Computed values

Compound  Case  Functional  Remark  Solution energy (taking up bixbyite Dy2O3 and giving off monoclinic HfO2) [eV per Dy]  Unsigned change in vacuum-level step relative to the undoped film [eV]
freestanding (-111)-oriented monoclinic HfO2 (P21/c) thin film with a thickness of 6 cation layers  clean surfaces, 2 Dy substituting for Hf and 1 O vacancy per 44 Å² cell, dopants in the central layers  PBEsol on r2SCAN+rVV10 geometries  not checked against measurements  0.747  0.46